{"formula": "Al2AsP", "sg": "P-6m2", "case": "3 + 3 superlattice", "xc": "LAK", "density of states within about 0.4 eV of the Fermi energy [states/eV per atom]": 0.152}
{"formula": "CsCl-type PdCu", "xc": "LDA (VWN)", "density of states within about 0.4 eV of the Fermi energy [states/eV per atom]": 1.188}
{"formula": "3R-NbS₂", "xc": "rVV10", "density of states within about 0.4 eV of the Fermi energy [states/eV per atom]": 0.733, "Hill-averaged shear modulus G_H [GPa]": 24.95, "Hill Young's modulus E_H [GPa]": 64.44, "second-order elastic constant C11 [GPa]": 166.0, "second-order elastic constant C12 [GPa]": 62.85, "second-order elastic constant C13 [GPa]": 12.04}
{"formula": "orthorhombic Cr2 Nb1 Ta1 V2", "sg": "Imm2, no. 44", "case": "1 + 1 superlattice", "xc": "r2SCAN", "density of states within about 0.4 eV of the Fermi energy [states/eV per atom]": 0.532}
{"formula": "orthorhombic Ir1 Sn4", "sg": "Ccce, no. 68", "xc": "PBEsol", "density of states within about 0.4 eV of the Fermi energy [states/eV per atom]": 0.368}
{"formula": "tetragonal Al2 Co2 Cu1", "sg": "I4mm, no. 107", "xc": "r2SCAN", "density of states within about 0.4 eV of the Fermi energy [states/eV per atom]": 0.501}
{"formula": "Ir3SiGe", "sg": "P2/m", "case": "1 + 1 superlattice", "xc": "PBEsol", "density of states within about 0.4 eV of the Fermi energy [states/eV per atom]": 0.240}
{"formula": "Co4Al3Si", "sg": "P4/mmm", "xc": "PBEsol", "density of states within about 0.4 eV of the Fermi energy [states/eV per atom]": 0.533, "spin polarisation near the Fermi level [%]": 9.82, "maximum atom-resolved spin moment [Bohr magnetons]": 0.445, "magnetocrystalline anisotropy energy (MAE, easy axis positive) [meV per atom]": 0.000, "MCA energy density (+ easy axis, − easy plane) [MJ/m³]": -0.005, "orbital moment of the most magnetic element [Bohr magnetons]": 0.007}
{"formula": "hexagonal Mo", "sg": "P6/mmm, no. 191", "xc": "r2SCAN", "density of states within about 0.4 eV of the Fermi energy [states/eV per atom]": 1.122}
{"formula": "rhombohedral Pd3 Pt3 Ti2", "sg": "R3̄m, no. 166", "case": "1 + 1 superlattice", "xc": "AM05", "remark": "doubtful: the average over energy may be far from the value at the Fermi level itself, and can even change the other way", "density of states within about 0.4 eV of the Fermi energy [states/eV per atom]": 0.728}
{"formula": "Sr2CdSi", "sg": "Amm2", "xc": "r2SCAN", "density of states within about 0.4 eV of the Fermi energy [states/eV per atom]": 0.655}
{"formula": "tetragonal Pd3 Sc2 Y1", "sg": "P4/mmm, no. 123", "xc": "rMS-RPBEl", "density of states within about 0.4 eV of the Fermi energy [states/eV per atom]": 0.635}